{"compound": "CsCl-type LiAg", "space_group": "Pm-3m", "method": "DFT-r2SCAN", "average DOS within approximately ±0.2 eV of the Fermi level [states/eV per atom]": 0.272, "unscreened plasma energy averaged over polarisation directions [eV]": 7.709, "(ρλ)_avg over directions [10⁻¹⁶ Ω m²]": 9.876}
{"compound": "silver", "method": "optB86b-vdW", "average DOS within approximately ±0.2 eV of the Fermi level [states/eV per atom]": 0.266, "Fermi velocity averaged over the Fermi surface [10⁵ m/s]": 14.14, "unscreened plasma energy averaged over polarisation directions [eV]": 9.165, "(ρλ)_avg over directions [10⁻¹⁶ Ω m²]": 8.440, "experimental value": "plasma energy = 9.2 eV (Drude fit with constant interband permittivity)"}